## C4H7Al3FN2O12P3 (space group P-1, No. 2)
r²SCAN+rVV10 results
effective electron mass at 2° to the b* axis: 31 m₀

## GaPt3BaSi (space group Cmcm, No. 63)
DFT-r2SCAN results
unscreened Drude plasma frequency ħω_p: 4.41 eV
lowest principal unscreened plasma frequency: 2.39 eV
lowest-energy plasmon: 11.46 eV
solar absorptance at zero transmittance: 47 %
visible transmittance T_vis at a film thickness of 10 nm: 41 %
spectral width of the hyperbolic regime: 0.00 eV